When Zn substituting for Pd (site 2 of 4) in Pd9AgBi2 (space group P4/mmm) (1 in 18) is calculated with r²SCAN, the length of lattice vector c is 12.25 angstrom, the average nearest-neighbor distance at the 12-coordinate dopant site is 2.878 angstrom and the volume change per atom is 0.433 %. We ran r²SCAN on C2Ge2Si3Sn (space group Fmm2) and found that its length of lattice vector c is 10.61 angstrom, its ρ_calc is 4.705 g/cm3, its mean nearest-neighbour (NN) spacing is 2.082 angstrom and its avg. distance from Sn to its 4 NNs is 2.557 angstrom.